According to harmonic transition-state theory on optB88-vdW//rev-vdW-DF2, the reaction Al(CH3)2BrCl* + TaBr4* → Ta(CH3)Br4* + Al(CH3)BrCl* on Al-terminated Al3Ta(110) (remark: the same calculation in rev-vdW-DF2 missed its lab check on barriers; only an estimate, as no saddle converged) has a 200 °C forward rate constant per site at unit coverages, log10(k/s⁻¹) of -9.1, a 300 °C forward rate constant per site at unit coverages, log10(k/s⁻¹) of -5.4, a 400 °C forward rate constant per site at unit coverages, log10(k/s⁻¹) of -2.8 and a log10 of the reverse reaction rate per site in s⁻¹ at unit coverages and 300 °C of 0.6.
According to harmonic transition-state theory on r2SCAN+rVV10//rev-vdW-DF2, the reaction Ru(Me-amd)(CO)2* → Ru(CO)2* + Me-amd* on Ru(0001) (Me-amd: N,N'-dimethylacetamidinate) (remark: the same calculation in rev-vdW-DF2 missed its lab check on barriers; DFT didn't follow the whole path) has a log10 of the forward rate constant in s⁻¹ at 200 °C of 1.6, a log10 of the forward rate constant in s⁻¹ at 300 °C of 3.9, a log10 of the forward rate constant in s⁻¹ at 400 °C of 5.4 and a log10 of the reverse reaction rate per site in s⁻¹ at unit coverages and 300 °C of 2.2.
According to harmonic transition-state theory on optB88-vdW//rev-vdW-DF2, the formation of Rh(PF3)2* and CH3CH(CH2)CH3* from Rh(CH3CH(CH2)CH3)(PF3)2* on RhAl(110) terminated by both Al and Rh atoms (remark: the same calculation in rev-vdW-DF2 missed its lab check on barriers) has a log10 of the forward rate constant in s⁻¹ at 200 °C of 7.6, a log10 of the forward rate constant in s⁻¹ at 300 °C of 8.5, a log10 of the forward rate constant in s⁻¹ at 400 °C of 9.2 and a log10 of the reverse reaction rate per site in s⁻¹ at unit coverages and 300 °C of 4.3.
At the harmonic transition-state theory on RPBE//rev-vdW-DF2 level, the reaction AlHF2* → AlHF* + F* on W(110) shows a log10 of the forward rate constant in s⁻¹ at 200 °C of 7.6, a log10 of the forward rate constant in s⁻¹ at 300 °C of 8.6, a log10 of the forward rate constant in s⁻¹ at 400 °C of 9.2, a log10 of the reverse reaction rate per site in s⁻¹ at unit coverages and 300 °C of 11.2 and a log10 of the reactive uptake coefficient per gas-surface collision at T = 300 °C of 0.0.